{"formula": "HfNb3Sn2", "sg": "#38", "xc": "LAK", "remark": "doubtful: it includes the strain energy of another functional's geometry", "ΔEf [eV atom⁻¹]": -0.14}
{"formula": "AgTl2GaF6", "sg": "#164", "xc": "LDA", "remark": "doubtful: it includes the strain energy of another functional's geometry", "ΔEf [eV atom⁻¹]": -2.01}
{"formula": "ZnAl2Se4", "sg": "#82", "xc": "WC", "remark": "doubtful: it includes the strain energy of another functional's geometry", "ΔEf [eV atom⁻¹]": -0.80}
{"formula": "ordered AlAs0.5Sb0.5", "sg": "#156", "xc": "LDA", "ΔEf [eV atom⁻¹]": -0.30}
{"formula": "In7N2P4As", "sg": "#160", "xc": "PBEsol", "ΔEf [eV atom⁻¹]": 0.00}
{"formula": "Sr2Zn3Al4Si", "sg": "#115", "xc": "r²SCAN+rVV10", "remark": "doubtful: it includes the strain energy of another functional's geometry", "ΔEf [eV atom⁻¹]": -0.30}
{"formula": "Ta2NbC2Si", "sg": "#107", "xc": "MS0", "ΔEf [eV atom⁻¹]": -0.19}
{"formula": "HfTiCoNi", "sg": "#38", "xc": "HSE06", "ΔEf [eV atom⁻¹]": -0.23}
{"formula": "Ca2Fe3CoSi2P2", "sg": "#5", "xc": "r2SCAN", "ΔEf [eV atom⁻¹]": -0.58}
{"formula": "MgPtPd2", "sg": "#123", "xc": "SOGGA11", "ΔEf [eV atom⁻¹]": -0.51}
{"formula": "Sc4As3S", "sg": "#65", "xc": "HSE06", "remark": "doubtful: it includes the strain energy of another functional's geometry", "ΔEf [eV atom⁻¹]": -1.74}
{"formula": "B12SiC", "sg": "#160", "xc": "PET-OMat-S (machine-learned potential)", "ΔEf [eV atom⁻¹]": -0.01}
{"formula": "IrNiCu2Al4", "sg": "#47", "xc": "r2SCAN", "ΔEf [eV atom⁻¹]": -0.54}
{"formula": "GaSBr", "sg": "#12", "xc": "LDA", "remark": "doubtful: it includes the strain energy of another functional's geometry", "ΔEf [eV atom⁻¹]": -0.89}
{"formula": "Ta2PdSb3", "sg": "#115", "xc": "SCAN", "ΔEf [eV atom⁻¹]": -0.11}
{"formula": "Sr3Ga2SnGe", "sg": "Imm2", "xc": "LDA", "remark": "doubtful: it includes the strain energy of another functional's geometry", "ΔEf [eV atom⁻¹]": -0.63}